DFT results

SnKAs, (10-10) slab, ~7 Å thick, outermost As replaced by P / r2SCAN meta-GGA / ionization energy 3.13 eV
SnTiO4 (I-4m2, no. 119) / DFT (PBE) / computed band gap 2.33 eV
cobalt metal (Co), (111) slab, ~10 Å thick, outermost Co replaced by Pd / DFT-LDA / total DOS at the Fermi energy 1.103 states/eV per atom / spin polarization around the Fermi energy -65.74 % / largest local spin magnetic moment μ_spin 1.731 μB
tetragonal SrZrO3 (I4/mcm) / DFT (PBEsol) / ΔHf -3.38 eV per atom; vs measured: SrZrO3 (Pnma): formation enthalpy = -1778.2 kJ/mol, or -3.686 eV/atom (298 K)